{"compound": "Sr2Pt3CuSb4", "space_group": "P-4m2", "method": "r²SCAN", "Sb 5p electron count per atom (filled states)": 3.7, "centroid of the occupied Sb 5p PDOS (E_F = 0) [eV]": -3.68}
{"compound": "TbPtAl", "space_group": "Pnma", "method": "r²SCAN", "real part of the dielectric function at 633 nm": -3.2, "optical dielectric constant (imaginary part, 633 nm)": 15}